Computed values

[DFT (r2SCAN)] ScNiAl2 in Cmcm: Fermi-level DOS projected onto Sc 3d orbitals (per eV per Sc atom) = 0.67, Fermi-level DOS projected onto Ni 3d orbitals (per eV per Ni atom) = 0.25, Fermi-level DOS projected onto Al 3p orbitals (per eV per Al atom) = 0.25
[DFT (r2SCAN)] BaCaMg in P4/nmm: bare conduction-electron plasma energy Ep = 2.73 eV, minimum unscreened ħω_p over polarizations = 1.82 eV, lowest plasmon frequency = 8.04 eV, localized surface plasmon resonance quality factor −ε1/ε2 at 633 nm = 1.2, total solar absorptance of an opaque surface = 33 %, visible light transmittance of a 10 nm film = 58 %